Calculated properties

| formula | space group | case | method | average DOS within approximately ±0.2 eV of the Fermi level [states/eV per atom] |
|---|---|---|---|---|
| hexagonal Ga$_{2}$Ca | P6$_{3}$/mmc, hexagonal | external pressure of 0.5 GPa | DFT-PBE | 0.139 |